BiRb₂CsO₄ (space group I4̄2m) by HSEsol -> calculated minimum direct band gap 3.535 eV
CdGePSb (space group P1), P1 configuration, 58% heteroatomic pairs by r²SCAN -> E_f 0.0 eV per atom
rocksalt TaN, at 7.5 gigapascals by HSE06 -> D(E) averaged from about 0.2 eV below to about 0.2 eV above EF 0.303 states/eV per atom, mean Fermi speed 12.29 10⁵ m/s
Lu2ZrTaN4 (space group P2/m) by TASK -> D(E) averaged from about 0.2 eV below to about 0.2 eV above EF 0.265 states/eV per atom
C₃H₆CrN₂O₆ (space group P2₁/m), at 1 gigapascals by rVV10 (remark: without LO-TO splitting) -> ω_max(Γ) 3477 cm-1
Zr₄Se₃S (space group C2) by SCAN+rVV10 -> E_f -1.6 eV per atom
Ga₂Co₂Yb (space group I4/mmm), under biaxial strain of -1% in the (001) plane by LDA -> volume 15 Å^3/atom
Al₂Ga₂B₃As₇ (space group R3m), at 15 gigapascals by MACE-MPA-0 (machine-learned potential) -> volume 17 Å^3/atom
In₃AgAu₂Y₂Ca (space group Amm2) by PBEsol -> D(E) averaged from about 0.4 eV below to about 0.4 eV above EF 0.461 states/eV per atom
Ba4PtSeI2 (space group P2/m) by MACE-MPA-0 (machine-learned potential) (remark: without LO-TO splitting) -> ω_max(Γ) 118 cm-1
Zn₃RuLa₄ (space group Pmm2) by HSEsol -> D(E) averaged from about 0.2 eV below to about 0.2 eV above EF 0.761 states/eV per atom
PtLa₂Sb₂ (space group P6₃/mmc) by HSE06 (remark: doubtful: it includes the strain energy of another functional's geometry) -> E_f -1.5 eV per atom